crystal  space group  system  functional  remark  result
F-terminated 4H-SiC(0001̄), one F per top C atom  -  etch step F(g) → F (on its neighbour Si), with the surface's C-Si parted (the first reaction of F• near the C-Si back bond of (*Si)3CF), surface unit cell of 0.98 nm²  transition-state theory on HSE06-D3(BJ)//r²SCAN+rVV10  this method missed its lab check on barriers; another bond may react more easily; on the hexagonally stacked one of this polytype's two terraces; semilocal DFT tends to lower or remove radicals' barriers  log10(rate/s⁻¹) per free site, from the gas at 1 Torr and 25 °C 1.4; log10(rate/s⁻¹) per free site, from the gas at 1 Torr and 250 °C 2.6; log10(rate/s⁻¹) per free site, from the gas at 1 Torr and 600 °C 3.4
(Sr, W) co-doped monoclinic HfO₂ (P21/c) with 3.12% Sr and 3.12% W on the cation sites  -  relaxed lattice parameters and positions (zero stress), one Hf₃₀SrWO₆₄ SQS, no configurational averaging  hybrid DFT (HSE06)  not checked against measurements  average high-frequency dielectric constant ε_∞ 4.30
reaction Ru(CH2CHCHCH2)(PhEt)* → Ru(CH2CHCHCH)(PhEt)* + H* on Ru(10-15) precovered with 5.9 CO per nm²  -  1.69 nm² cell, PhEt: ethylbenzene  r²SCAN+rVV10//rev-vdW-DF2  the same calculation in rev-vdW-DF2 missed its lab check on clean surfaces' barriers  transition-state destabilisation relative to the clean surface, both energies referenced to the gas (positive = less stable) 0.40 eV
non-crystalline In-Ga oxide of metal composition In:Ga = 3:1  -  H atom (of a hydroxyl; nearest O at 0.971 and 2.57 Å; its O has In at 2.18 Å (which has 6 O), In at 2.20 Å (5 O), In at 2.33 Å (6 O)) at interstitial H (charge +1; as a hydroxyl; nearest metals In at 2.7 Å, In at 2.7 Å, In at 2.8 Å, Ga at 3.1 Å and In at 3.5 Å)  DFT (r2SCAN)  such values missed their lab check, which had only other elements; a learned potential made the glass  ²H C_Q 0.286 MHz; asymmetry parameter η of the electric field gradient tensor 0.03
surface step Ti(CH₃)Cl₃* + H* → Ti(CH₃)Cl₂* + HCl* on the Al-terminated Al₃Ti(110) surface carrying 17.1 preadsorbed H per nm²  -  1.4 nm² surface supercell  harmonic transition-state theory on rev-vdW-DF2  this method missed its lab check on clean surfaces' barriers; the barrier may be too high, as the path starts above the reactants' lowest state; the surface itself rearranges; the layer rearranges into a higher form than its reference, and a lower one may exist; the search may have missed a lower arrangement of the layer; a lower path, on which other bonds change too, may exist; may be too fast, as any rise to the separated fragments isn't counted  log10 k_fwd (s⁻¹ per site, unit coverages) at 200 °C -12.2; log10 k_fwd (s⁻¹ per site, unit coverages) at 300 °C -8.0; log10 k_fwd (s⁻¹ per site, unit coverages) at 400 °C -5.0
WCl5 adsorbed on bare AlN(10-10)  -  coverage 1.08 per nm², reacted: split into WCl4 (on Al and N) and Cl (on Al), 1 W-Cl bond opened  ωB97M-V//r²SCAN+rVV10  not checked against measurements; other products may be lower  reactive chemisorption energy, gas-phase reference (negative = exothermic) -6.77 eV
Zn₂SnO₄ (P₄₁₂₂) with Ce at 3.12% of the Zn positions and a dopant density of 7.7×10^20 cm^-3  -  neutral dopant in a periodic supercell, site coordinated by 4 O, undoped r2SCAN lattice parameters, without SOC  DFT (r2SCAN)  the same calculation in HSE06 missed its lab check; the relaxation didn't fully converge  electron optical mass parallel to c for the rigid-band host at equal carrier concentration 0.403 m_e; optical effective mass for E ⊥ c (pure host, rigid bands, equal electron count) 0.397 m_e
product adduct in the gas-phase ligand-exchange reaction of TaHI₄ with SiH₄ to give TaH₂I₃ and SiH₃I  -  spin singlet  ωB97X-D3(BJ)  -  interatomic distance R(Ta-I) for the bond cleaved during the reaction 2.92 Å; Mayer bond order of the reaction's scissile Ta–I bond 0.48; interatomic distance R(Si-H) for the bond cleaved during the reaction 2.63 Å; Mayer bond order of the reaction's scissile Si–H bond 0.03; r_Ta–H (bond formed during the reaction) 1.74 Å; bond order (Mayer) of the Ta–H bond formed on going from reactants to products 0.91
monoclinic ZrO₂  -  pair made of zirconium-site silicon and zirconium-site silicon, charge 0, atom: Si with 4 O at 1.65 to 1.67 Å, part of the defect  PBEsol ΔSCF on r²SCAN geometries  such values missed their lab check; the frozen core may make Si's shifts 10 to 20% too large  Si 2p core-level shift with respect to Si_Zr in the 0 charge state -0.51 eV
glassy La₂Si₂O₇  -  one H2O molecule  r²SCAN on r²SCAN+rVV10 geometries  not checked against measurements; a learned potential made the glass; for the intact gas, which may also react with the glass; in some cells what the saddle joins is unconfirmed, or the barrier is only a lower bound for its path, or a lower path may be missing  overall permeation barrier along the optimal minimum-energy path (MEP) through the glass, referenced to the isolated gas species (5-cell median) 0.97 eV
α-In₂Se₃-type monolayer In₂SSe₂ (S-In-Se-In-Se, bottom to top)  -  the polar form is the one with its fourfold metal below, lowest form kept from a search in a 3×1 cell, on the polar form's lattice, space group P1  r²SCAN+rVV10  not checked against measurements; only roughly relaxed, and may have returned to the polar or another known form  total-energy difference E − E(polar) -29.00 meV per 5-atom cell; magnitude of the vacuum-level offset between its two sides 0.10 V; thickness from atomic positions (z_max − z_min) 6.31 Å
isolated Si adatom on W(100)  -  -  r²SCAN+rVV10  the slab's magnetism may be an artefact  ΔE_ex (exchange with a surface atom) 1.799 eV
cyclic adsorbate cyclo[CH₂CH₂CH₂CH₂CH₂] on an Ir(100) slab  -  -  rev-vdW-DF2  this method missed its lab check  surface binding energy of the adsorbate, E_b (negative if bound) -0.69 eV; E_form using CH₄ gas and H₂ gas as references 2.77 eV
RuO4 adsorbed on GaN(0001), with OH on three in four of the top Ga atoms and H2O on the rest  -  coverage 0.95 per nm², intact  r²SCAN+rVV10  not checked against measurements; the slab has an unscreened polarization field; the surface is metastable, as it has a lower form  adsorption energy, negative when adsorption is favourable -0.47 eV
OH-terminated α-cristobalite SiO₂(101) with 4.9 single Si-OH groups per nm²  -  band of the Hf-O stretch of O bonded to Hf and Zn (mixed with the motion of the slab's own bonds; one mode per cell) at the reacting site after the step Zn-O-H* + Hf(NMe2)4 → Zn-O-Hf(NMe2)3* + HNMe2 (earlier: ZnMe2 binds at O-H and loses Me as CH4, then H2O replaces the grafted group's Me with OH, releasing CH4), 1.6 nm² supercell  DFT (PBEsol)  not checked against measurements; the product may have lower forms; less sure, as it couples to atoms that were held; rough, from few k-points  per-cell infrared absorption intensity summed over x and y in the surface plane 330 km/mol
bare Si(100) p(2×2) surface with tilted dimers  -  C atom (bonded to 2 H, N and C; one of 4 alike) of intact adsorbed SiH2(NEt2)2, surface concentration Γ = 0.42 nm⁻²  PBEsol ΔSCF on r²SCAN+rVV10 geometries  not checked against measurements; partly dissociated, with a bond stretched by over 18%; at best metastable, as a reacted form is lower  ΔE_B C 1s (ref. C bonded to 2 H, N and C in gaseous BDEAS) -0.66 eV
non-crystalline In-Zn oxide of metal composition In:Zn = 1:5  -  O atom (bonded to 2 In and 2 Zn; 3.02 Å from the defect) at interstitial H (charge -1; as H on metal; nearest metals Zn at 1.7 Å, In at 1.9 Å, In at 2.8 Å, Zn at 2.8 Å and Zn at 2.9 Å)  DFT (r2SCAN)  such values missed their lab check; a learned potential made the glass; usually not the lowest form at this charge  ¹⁷O quadrupole coupling constant (C_Q) 2.13 MHz; asymmetry parameter η of the electric field gradient tensor 0.78
gaseous TiCl4(CO)  -  name: carbonyltetrachlorotitanium  G0W0@ωB97X-D3(BJ)//ωB97X-D3(BJ)  not checked against measurements  E_B of occupied level 7 (numbered from the HOMO, degenerate levels grouped) 15.8 eV; E_B of occupied level 8 (numbered from the HOMO, degenerate levels grouped) 17.6 eV; E_B of occupied level 9 (numbered from the HOMO, degenerate levels grouped) 20.5 eV; E_B of occupied level 10 (numbered from the HOMO, degenerate levels grouped) 25.0 eV; E_B of occupied level 11 (numbered from the HOMO, degenerate levels grouped) 25.5 eV; E_B of occupied level 12 (numbered from the HOMO, degenerate levels grouped) 36.6 eV
the reaction CH3OH* → CH2OH* + H* on Rh(211) precovered with 1.7 (Cp) per nm²  -  1.78 nm² cell  optB88-vdW//rev-vdW-DF2  the same calculation in rev-vdW-DF2 missed its lab check on clean surfaces' barriers; the search may have missed a lower arrangement of the layer  activation energy from the adsorbed reactant 0.63 eV; E_a,rev (from separately adsorbed products) 0.95 eV
amorphous Si3N4 with 4.3 NH2 and 4.3 NH per nm²  -  etch step (*N)2Si(OH)2 + H2O(g) + H2O(g) → (*N)Si(OH)3 + *NH + H2O(g) (H2O breaking the Si-N back bond, with a second H2O as the proton's relay; once the site has reacted with 1 H2O), at the Si that starts bonded to O at 1.63, O at 1.66, N at 1.75 and N at 1.79 Å, whose 1.75 Å bond breaks, 1.16 nm² cell  rev-vdW-DF2//r²SCAN+rVV10  not checked against measurements; its edge-sharing tetrahedra may be unusually reactive; one patch of a glass that a learned potential made; one site of one small amorphous model; the surface is metastable, as it has a lower form  ΔE (separated reactants → separated products) 0.54 eV; relative energy of the adsorbed product state (separated reactants = 0) 0.21 eV
Ti(C₆H₆)₂/Si₂Cl₆/H₂ thermal ALD of TiSi on the Si-terminated TiSi(210) surface (axes b < c < a)  -  doses: 10 Pa for 2 s then 100 Pa for 10 s then 100 Pa for 10 s, with 5 s purges  a mean-field microkinetic model on rev-vdW-DF2 (worse than guessing on published processes)  this model missed its lab check; the model has no sink for the precursor's carbon, so any that stays limits growth; some by-products' volatility is assumed; no growth of TiSi, with solid SiC favoured; that may be false, as this functional puts deposition too far uphill  net areal density of Si atoms added per cycle at 200 °C 0.00 atoms/nm²; net areal density of Ti atoms added per cycle at 200 °C 0.00 atoms/nm²
interstitial O in amorphous Ga-Zn oxide (Ga:Zn = 1:1)  -  at a site where it rests at charge 0 as a peroxide ion, with O bonded to Ga at 1.93 Å, Zn at 2.02 Å, and O bonded to Zn at 1.96 Å, Zn at 1.96 Å, Fermi level at the conduction band minimum, against ½O2  DD-PBE0  a learned potential made the glass; not checked against measurements, and a related check on crystals missed; one site in one model; may include the glass's own relaxation  energy required to form the defect in charge state 0 1.37 eV; energy required to form the defect in charge state -2 -2.52 eV
β-Ga₂O₃  -  gallium-site palladium, charge -1, spin 1, on the Ga site with 6 O at a mean 2.00 Å, about Cs symmetry, nucleus: O with 2 Ga at 1.79 Å and 1 Pd at 2.12 Å, 2.12 Å from the atom with the most spin  r²SCAN on HSE06 geometries  in a test radical the isotropic part was over 25% off the all-electron value  isotropic ¹⁷O HFCC -49.8 MHz; ¹⁷O anisotropic hfi parameter (A∥ − a)/2 -6.14 MHz
ZrC  #225  cobalt diffusion by exchange with a vacancy, occupying the Zr lattice site, associated with a missing Zr atom  HSE06 on r²SCAN geometries  not checked against measurements; a lower path may be missing; a hybrid on so coarse a k-mesh is unreliable in a metal; activation energies built on it missed their lab check  3D migration barrier 4.90 eV; energy of the highest solute–vacancy exchange transition state above the lowest-energy solute–vacancy pair 4.90 eV
outward diffusion of O at the Si/Ti-terminated C54-TiSi₂(131) surface  -  a < b < c setting, O coverage 1.4 nm⁻², outward, lowest-energy site ≤ 2.15 Å deep → lowest-energy surface site  BEEF-vdW + harmonic transition-state theory on rescaled rev-vdW-DF2 geometries and vibrations  not checked against measurements; run without spin, though it may be magnetic  rate constant at 200 °C expressed as log₁₀(k/s⁻¹) 12.0; rate constant at 300 °C expressed as log₁₀(k/s⁻¹) 12.2; rate constant at 400 °C expressed as log₁₀(k/s⁻¹) 12.3
CdTe (F-43m) with Cu replacing 3.12% of the Cd atoms (4.5×10²⁰ cm⁻³)  -  non-SOC calculation, ordered array of charge-neutral dopants, undoped r2SCAN+rVV10 cell parameters  TASK on r²SCAN geometries  the same calculation in HSE06 missed its lab check  blue shift of the absorption edge 0.029 eV
Nb substituting for Pd in amorphous Pd₈₀Si₂₀  -  site-averaged  PBEsol on r²SCAN geometries  not checked against measurements; a learned potential made the glass; some hops differ from the host atom's; sites were chosen for an easy hop of the host's atom  binding energy to a neighboring Pd vacancy (positive = attractive) -0.11 eV
gaseous MoF2Cl3  -  name: trichlorodifluoromolybdenum  binary-encounter-Bethe (BEB) theory on Hartree-Fock orbitals with an ωB97M-V threshold  not checked against measurements; its ionization threshold is unsure  total electron impact ionisation cross-section at 12 eV 0.119 Å²; total electron impact ionisation cross-section at 15 eV 1.03 Å²
monoclinic HfO2  P21/c  Sr on Hf's site next to interstitial Li, net spin 0 μB at charge +1 and 1 μB at charge 0  DFT (r2SCAN)  one charge is never the lowest (negative U); one vibration describes it poorly; from an extrapolated curve; such values missed their lab check  Huang–Rhys S of the final charge state +1 after a vertical transition at the geometry of charge state 0 59
H adsorbed on clean Mo(100), coverage 15.2 nm⁻²  -  surface unit cell of 0.79 nm²  r²SCAN+rVV10  r2SCAN+rVV10's magnetism here may be an artefact  Q_Bader (mean, before modification) of surface Mo that ends up bonded to 3 added H -0.10 e; mean net atomic charge (Bader) after modification, surface Mo with 3 added H neighbours 0.54 e; initial mean bond distance to back-bonded Mo neighbors, intact bonds, for surface Mo that takes up 3 added H 2.713 Å; d_bb(Mo–Mo), mean over intact back bonds, after modification, surface Mo bonded to 3 added H 2.851 Å
non-crystalline HfO₂ layer over a non-crystalline InGaZnO₄ underlayer  -  O atom (bonded to 2 Hf at 1.98 Å with an angle of 169°; 1.0 Å from the defect's centre; 2.4 Å into the amorphous HfO2 from the interface) at an O vacancy (charge 0; 1.9 Å into the amorphous HfO2 from the interface) in a stack  PBEsol ΔSCF on HSE06 geometries  atoms' shifts narrowly missed their lab check; one small model of the interface; includes a wider rearrangement of the stack; atoms move off their sites; the carrier is trapped on other atoms nearby  change in the same atom's O 1s binding energy on introducing the defect -0.19 eV; O 1s core-level shift in the initial-state approximation, with respect to the same atom in the absence of the defect -0.09 eV; final-state component of the O 1s CLS vs. the same atom in the defect-free cell -0.10 eV
CH₃CH(CH₃)NCH(ads) → CH₃C(CH₃)NCH(ads) + H(ads) on Al-terminated NiAl(100)  -  -  rev-vdW-DF2  not checked against measurements  ΔE of reaction with adsorbates at infinite separation 0.52 eV